Formula & Space group & System & Method & Remark & Result \\
\hline
Ti2SiGe & Cmmm & - & DFT-PBEsol & - & volume per atom 15 Å³ per atom \\
InAl$_3$N$_3$Sb & #6 & - & PET-OMAD-S (machine-learned potential) & - & B$_0$ 82 GPa \\
NiSi$_2$P$_3$ & #44 & [100] axis strained by +3%, remaining dimensions unchanged & DFT (r2SCAN) & without LO-TO splitting & highest-frequency Γ mode without LO–TO splitting 498 cm⁻¹ \\
SnPtS$_3$Te & #6 & - & r²SCAN+D3(BJ) & - & Γ-point frequency of the computational cell's topmost phonon branch 330.1 cm⁻¹ \\
ordered GeS$_{0.5}$Se$_{0.5}$ & #141 & - & PET-MAD-S 1.6 (machine-learned potential) & - & ΔH$_f$ -0.1 eV/atom \\
NaMgLaAg & #216 & - & DFT-PBEsol & - & DOS within ~0.2 eV of E$_F$ 0.929 states/eV per atom; mean Fermi speed 3.189 10⁵ m/s; G$_H$ 9.92 GPa; aggregate Young's modulus Y (VRH) 27.24 GPa; c$_{11}$ 40.96 GPa; c$_{12}$ 32.94 GPa \\
Hf$_4$RhZn & #123 & +1% equibiaxial strain in (001) & r²SCAN+SOC & - & computed electronic band gap 0.0 eV \\
Cs$_3$AgO$_2$ & #72 & - & r²SCAN+D3(BJ) & doubtful & harmonic average of the effective mass of holes over crystal directions 2.834 mₑ \\